Computed values

| Compound | Symmetry | System | Method | Theoretical max. energy gap near EF [eV] | Theoretical HOMO-LUMO energy gap ΔEHL [eV] |
|---|---|---|---|---|---|
| In3Al5PAs7 | Cm | - | GGA-PBEsol | 0.593 | 0.593 |
| GeTe | - | selenium on the tellurium site in a sheet, 11.1% Se-doped | HSE06 hybrid DFT | 2.281 | 2.281 |
| Cd5HgS3Se3 | P3m1 | neutral cadmium on the mercury site, 48-atom simulation cell | GGA-PBEsol | 0.244 | 0.244 |
| Pb7Se6Te | R-3m | neutral Se vacancy (site 2 of 3), 42-atom cell | HSE06 hybrid DFT | 0.608 | 0.608 |